HSE06 predicts that Hf-site vanadium in baddeleyite-type hafnium oxide (charge 0, spin 1/2, about C1 symmetry, nucleus: Hf with 7 O at 2.04 to 2.24 Å, 3.39 Å from the atom with the most spin) (remark: hardly checked against measurements for such a metal; the isotropic part lacks core polarization) has a principal ¹⁷⁷Hf hyperfine value (smallest in size) of 11.1 MHz, a principal ¹⁷⁷Hf hyperfine value (middle in size) of 11.4 MHz and a principal ¹⁷⁷Hf hyperfine value (largest in size) of 12.9 MHz.